DFT results

Sr2AgAl (P4/mmm) by DFT-r2SCAN → ρ_0λ along c 17.00 10⁻¹⁶ Ω m²
Ba2SrSc (P4mm) by DFT-r2SCAN (remark: doubtful: two programs disagree under PBEsol) → ρ_0λ along c 35.73 10⁻¹⁶ Ω m²
Hf2TaN2 (R3m) by DFT-r2SCAN → ρ_0λ along c 21.72 10⁻¹⁶ Ω m²
Nb3Cu2 (I4/mmm, No. 139) by DFT-PBEsol → ρ_0λ along c 13.95 10⁻¹⁶ Ω m², Poisson's ratio (Voigt–Reuss–Hill average) 0.342, longitudinal wave velocity of the polycrystalline aggregate 5.443 km s⁻¹, polycrystalline transverse sound velocity 2.668 km s⁻¹, Debye temperature Θ_D from the average sound velocity 359.3 K
BaAg3Ga (I4mm, No. 107) by DFT-PBEsol → ρ_0λ along c 23.68 10⁻¹⁶ Ω m²
SrMo2Si2C (P4/mmm) by DFT-r2SCAN → ρ_0λ along c 45.52 10⁻¹⁶ Ω m²
TiGeSi (P4/mmm) by DFT-PBEsol → ρ_0λ along c 9.302 10⁻¹⁶ Ω m²
LaAu2In2 (I4/mmm, No. 139) by DFT-r2SCAN → ρ_0λ along c 20.34 10⁻¹⁶ Ω m²
PtCdAgZn (P4mm, No. 99), keeping the PtAuAgZn lattice by DFT-PBEsol → ρ_0λ along c 10.21 10⁻¹⁶ Ω m²
Cu5In (R32) by DFT-r2SCAN → ρ_0λ along c 7.565 10⁻¹⁶ Ω m²
TiNb2CN2 (P-3m1, No. 164) by DFT-r2SCAN → ρ_0λ along c 7.005 10⁻¹⁶ Ω m²
LaZn3Al (I4mm, No. 107) by DFT-r2SCAN → ρ_0λ along c 12.85 10⁻¹⁶ Ω m²
ScZn2 (Cmmm) by DFT-PBEsol → ρ_0λ along c 6.270 10⁻¹⁶ Ω m², energy per atom referenced to the P6/mmm structure -0.19 meV/atom
Ir2CoAl3 (P-3m1, No. 164) by DFT-r2SCAN → ρ_0λ along c 21.41 10⁻¹⁶ Ω m²
SrAg2Al2 (I4/mmm) by DFT-r2SCAN → ρ_0λ along c 12.06 10⁻¹⁶ Ω m²
TiVB4 (P6/mmm), 1 + 1 superlattice by optB88-vdW → ρ_0λ along c 10.57 10⁻¹⁶ Ω m²